Calculated properties

We ran r2SCAN-D4 on Zr in siliceous STF zeolite containing 2 Ge and found that its H₂O binding energy (BE) is 77.7 kJ/mol, its density is 1.95 g/cm³ and its maximum diameter of a sphere that can diffuse through is 4.6 Å.